Co2AgTi (P-6m2, no. 187) | SevenNet-0 (machine-learned potential) (remark: without LO-TO splitting) | ω_max(Γ): 297 cm⁻¹